Computed values

Q: What does HSE06 hybrid DFT give for Si on C's site near the interface of nitrided SiO2 on the polar faces of 4H-SiC (3.1 Å into the 4H-SiC from interface 2, the C face, (000-1), of 4H-SiC against nitrided SiO2, at a site bonded to 4 Si) (remark: one site in one model; a metastable level; includes a wider rearrangement of the stack; not converged with the cell's size; a broken-symmetry spin state; this method missed its lab check; includes rebonding)?
A: The E_opt(+3 → +2) above E_V of 4H-SiC is 1.22 eV, the relaxation energy after the vertical transition from charge +3 to +2 is 0.86 eV and the ΔQ between the relaxed geometries of charge states +3 and +2 is 6.7 amu^½ Å.